Calculated properties

- HfTi₂VO₈ in Cmmm, No. 65, +1.6% biaxial strain parallel to (010): LDA longest V bond length in the first coordination shell 1.951 Å, strain component in the direction normal to (010) -0.541 %
- InAl₂Sb₃ in P3m1, No. 156, uniaxial strain ∥ [11̄00]: +0.5%: PET-OMAD-S (machine-learned potential) (remark: without LO-TO splitting) ω_max(Γ) 316 cm^-1
- Cs2CrCl4 in I4/mmm, -1% biaxial strain in the (001) plane: PBEsol volume 29.4 Å3/atom
- GeBi₂Te₄ in R3̄m, No. 166, at 2 gigapascals: rVV10 volume change -4.697 %
- LuNi₂Si₂ in I4/mmm, No. 139, -3% biaxial strain parallel to (001): optB88-vdW volume 14.1 Å3/atom
- Ba₂ZrSnO₆ in P4/mmm, No. 123: PBE static k value 33.9
- BaPbSn₂O₆ in Pmm2, No. 25: PBEsol modulus of rigidity (Hill average) 82.57 GPa, aggregate Young's modulus Y (VRH) 207.0 GPa, VRH Poisson's ratio 0.253, polycrystalline P-wave velocity 5.569 km/s, polycrystalline transverse sound velocity 3.200 km/s
- HfZr₂Cr in Pmmm, No. 47, -1% biaxial strain parallel to (010): MACE-MPA-0 (machine-learned potential) volume 20.5 Å3/atom